Crystal	Method	Remark	Substitutional Cu energy relative to the most stable Cu site there [eV]	ΔE(Cu_Al–V_Al) vs. the lowest-energy Cu configuration there [eV]	Energy difference between the Cu interstitial or interstitialcy and the most stable state of Cu there [eV]
Cu diffusion along the Σ5 (001) twist grain boundary in fcc Al	DFT-r2SCAN	this method missed its lab check	0.00	0.40	0.40